Compound; System; Theory; Remark; Isotropic ⁸⁹Y hyperfine coupling a [MHz]; Axial ⁸⁹Y hyperfine coupling b (A∥ = a + 2b) [MHz]
cubic O3Y2; Al on the Y site neighboring H in an interstitial position, charge +2, spin 1/2, on the Y site with 6 O at a mean 2.28 Å, about C1 symmetry, nucleus: Y with 6 O at 2.23 to 2.37 Å, 2.25 Å from the atom with the most spin; DFT-HSE06; the isotropic part lacks core polarization; 8.53; 0.18